| compound | system | method | remark | interfacial Ga–Rh contact density (Ga in the film, Rh in the electrode) [per nm²] | length of the shortest contact between gallium in the film and rhodium in the electrode [Å] | average Ga(film)–Rh(electrode) bond length [Å] |
|---|---|---|---|---|---|---|
| wurtzite-phase Ga0.67Sc0.33N(0001) layer between two rhodium (111) contacts held at the same potential | 8 cation planes thick, ordered alloy with zigzag chains of the rarer cation, fcc Rh strained to fit the film, abrupt single-domain model, at the interface the polarization points away from | r2SCAN+rVV10 | not checked against measurements | 14.1 | 2.75 | 2.96 |